Computed values

SevenNet-0 (machine-learned potential) gives a Sn-for-Ge substitution in ordered Ge0.5Si0.5O2 (I-4, No. 82) (sublattice concentration 1/5) a substitution energy of 0.9 eV.
HSE06 hybrid DFT gives the (10-10) face of Al5Si (P-62m, No. 189) (film 16.9 angstroms in thickness) a computed band gap of 0.0 eV.
DFT (PBEsol) gives SnRhIrLaP (P4/nmm, No. 129) a bulk modulus of 158 GPa.
HSE12 gives the (11-20) face of ReLiO3 (R3c, No. 161) (film 10.1 angstroms in thickness) a density of states within about 0.2 eV of the Fermi level of 0.200 states/eV per atom.
HSE06 hybrid DFT gives a neutral H interstitial in GdAgCu4 (F-43m) (24-atom cell, from the pure elements) (remark: doubtful: it includes the strain energy of another functional's geometry) a formation energy of 0.3 eV.
DFT (PBEsol) predicts that a Pb-for-Bi substitution (8-fold site) in Bi5La3Mg (P63/mcm, No. 193) (sublattice concentration 1/20) has a density of states within about 0.4 eV of the Fermi level of 0.565 states/eV per atom.
EAM (force field) gives Ni8CoFe (P4/m, No. 83) a transverse speed of sound in a polycrystal of 2.952 km/s and an elastic Debye temperature of 441.9 K.
r2SCAN+D3(BJ)-ATM gives the (100) surface of KCuO2 (Cmcm) (8.9 Å film) an electron affinity of 3.0 eV.